Simulation summary

When YNbO4 in P-4m2 is calculated with GGA-PBE, the hole mass (harmonic mean over directions) is 1.484 m_e.